DFT results

Compound & Space group & Functional & Remark & Result \\
\hline
tetragonal Zr$_4$Hf$_4$Sc & I4/mmm & r²SCAN & - & shortest Hf–Hf bond length 3.10 angstrom; shortest Zr–Zr bond length 3.14 angstrom; shortest Sc–Zr bond length 3.21 angstrom \\
cubic Rh$_4$Sr$_3$Sb$_4$ & I$\bar{4}$3m & r²SCAN & - & unscreened free-carrier plasma energy ħω_p 2.01 eV; energy of the lowest-lying plasmon 12.91 eV; solar absorptance α$_s$ (opaque) 50 %; visible light transmittance of a 10 nm film 33 %; mean imaginary part of the interband dielectric function from 800 to 2500 nm 30 \\
rhombohedral Rh$_{12}$BaSi$_6$ & R$\bar{3}$m & r²SCAN & - & unscreened free-carrier plasma energy ħω_p 3.14 eV; smallest eigenvalue of the unscreened plasma frequency tensor 3.08 eV; energy of the lowest-lying plasmon 17.63 eV; solar absorptance α$_s$ (opaque) 44 %; visible light transmittance of a 10 nm film 27 %; spectral width of the indefinite-permittivity range 0.00 eV \\
hexagonal Zn$_3$La$_4$Si$_5$ & P$\bar{6}$m2 & r²SCAN & - & reflectivity at 450 nm 45 %; reflectivity at 550 nm 48 %; reflectivity at 633 nm 51 %; reflectivity at 650 nm 51 % \\
tetragonal Cu$_2$PbBaF$_8$ & I422 & r²SCAN & - & m$_h$ (∥ ab) 6.7 m0 \\
GaTiV3Se8 & R3m & r²SCAN & - & K$_0$ 61 GPa \\
hexagonal Pd$_9$Sc$_5$Si$_7$ & P$\bar{6}$ & r²SCAN & - & shortest Pd–Si bond length 2.36 angstrom; shortest Sc–Si bond length 2.77 angstrom \\
triclinic C$_{15}$H$_{12}$N$_6$OPbS$_2$ & P$\bar{1}$ & r²SCAN+rVV10 & - & energy above the convex hull 252 meV per atom; E$_{coh}$ 5.01 eV/atom; theoretical density 2.20 g cm⁻³; ΔE$_f$ with SOC -0.017 eV/atom \\
tetragonal Rh$_3$CoLa$_2$As$_4$ & P$\bar{4}$m2 & r²SCAN & - & number of electrons in occupied 5d states per La atom 2.2; La 5d-band center vs. E$_F$ (occupied states) -2.73 eV; number of electrons in occupied 4f states per La atom 0.2; La 4f-band center vs. E$_F$ (occupied states) -1.83 eV; number of electrons in occupied 3d states per Co atom 7.8; Co 3d-band center vs. E$_F$ (occupied states) -2.13 eV \\
rhombohedral Al$_4$Nd$_3$LaO$_{12}$ & R32 & r²SCAN shifted to the HSE06 gap & - & real part of the refractive index at 589 nm with the electric field perpendicular to c 2.04; index of refraction for c-polarized light (589 nm) 2.01 \\
tetragonal Pt$_3$PdNi$_4$ & P4/mmm & r²SCAN & - & volume 13 Å^3/atom \\
monoclinic NiPbK$_2$O$_4$ & C2 & HSE & - & maximum absolute site-projected moment within Ni spheres 1.64 μ_B \\
trigonal Os$_2$DyK$_3$O$_9$ & P$\bar{3}$m1 & r²SCAN & 4f levels left out & theoretical band gap 0.0 eV \\
tetragonal Au$_4$NbTi & P4/mmm & r²SCAN & - & orbital-resolved DOS at E$_F$ for Ti 3d (eV⁻¹ per Ti atom) 1.24; orbital-resolved DOS at E$_F$ for Nb 4d (eV⁻¹ per Nb atom) 1.36; orbital-resolved DOS at E$_F$ for Au 5d (eV⁻¹ per Au atom) 0.13 \\
triclinic Al$_7$Ag$_3$ & P$\bar{1}$ & r²SCAN & - & ε$_1$ at 633 nm -31; optical dielectric constant (imaginary part, 633 nm) 27 \\
tetragonal Ga$_3$Ir$_4$TaCa$_2$ & P$\bar{4}$m2 & r²SCAN & - & volume 19 Å^3/atom \\
Cu3Nb2O8 & P-1 & r²SCAN & - & C44 49.9 GPa; C55 73.0 GPa; C66 65.9 GPa; C14 3.9 GPa; C15 -53.5 GPa; C16 29.2 GPa \\
Sc4HfZr3 & Pmn21 & r²SCAN & - & C44 37.0 GPa; C55 35.4 GPa; C66 38.2 GPa \\
monoclinic AlAu$_{11}$Ba & C2/m & r²SCAN & - & orbital-resolved DOS at E$_F$ for Ba 5d (eV⁻¹ per Ba atom) 0.34; orbital-resolved DOS at E$_F$ for Au 5d (eV⁻¹ per Au atom) 0.073; orbital-resolved DOS at E$_F$ for Al 3p (eV⁻¹ per Al atom) 0.43 \\
TiNb6Au & Amm2 & r²SCAN & - & product of resistivity and electron mean free path along the least favourable axis 9.88 ×10⁻¹⁶ Ω m² \\
C15H14O3 & Pc & r²SCAN+rVV10 shifted to the HSE06 gap & - & long-wavelength refractive index 1.94; high-frequency relative permittivity 3.77; refractive index at 589 nm 2.11; long-wavelength refractive-index anisotropy 0.698; Δn at 589 nm 0.964; Abbe value 5.3 \\
rhombohedral WTi$_4$C$_4$N & R$\bar{3}$m & r²SCAN & - & mean imaginary part of the interband dielectric function from 800 to 2500 nm 29 \\
tetragonal YPbNaF$_6$ & P4$_2$nm & r²SCAN & - & r2SCAN band gap without spin-orbit coupling 5.67 eV \\
Cu4SiP8 & I41/a & HSE & - & theoretical band gap 1.9 eV \\